AlGaAs₂ [P3m1, no. 156], under an applied pressure of 2 GPa; PBE+D4; hole effective mass (harmonic mean over directions): 0.161 mₑ
Sn₂ZnSrO₆ [R3, no. 146], lattice parameters set to ZnCdSn₂O₆ values; GGA-PBEsol (remark: doubtful); hole effective mass (harmonic mean over directions): 1.652 mₑ
AlInSb₂ [P4̄m2, no. 115], +1.6% uniaxial deformation along [001]; r²SCAN; hole effective mass (harmonic mean over directions): 0.118 mₑ; energy relative to the unstrained structure: 1.272 meV/atom; uniaxial stress (+ tensile, − compressive): 0.808 GPa
Ge₃Si₃N₈ [P6̄, no. 174], biaxially strained by -1% in the (0001) plane; GGA-PBE (remark: doubtful); hole effective mass (harmonic mean over directions): 1.458 mₑ
ZnSnO2 [P4mm]; RPBE+D3 (remark: doubtful); hole effective mass (harmonic mean over directions): 1.002 mₑ
Cu4In3AlO8 [P2/m], at 4 GPa; WC (remark: doubtful); hole effective mass (harmonic mean over directions): 1.411 mₑ
AlGa₅Sb₆ [P3m1, no. 156], under an applied pressure of 4.5 GPa; GGA-PBE; hole effective mass (harmonic mean over directions): 0.065 mₑ
Ga₄ZnCdO₈ [F4̄3m, no. 216], -2.4% uniaxial deformation along [110]; GGA-PBEsol (remark: doubtful); hole effective mass (harmonic mean over directions): 1.871 mₑ
AuAgO [Cmme, no. 67]; GGA-PBE; hole effective mass (harmonic mean over directions): 0.284 mₑ
In₂ZnSiO₆ [R3̄, no. 148]; LDA (remark: doubtful); hole effective mass (harmonic mean over directions): 1.655 mₑ
CdPbSSe [R3m, no. 160]; GGA-PBEsol; hole effective mass (harmonic mean over directions): 0.423 mₑ
Al₂InN₃ [Cm, no. 8]; GGA-PBE; hole effective mass (harmonic mean over directions): 0.578 mₑ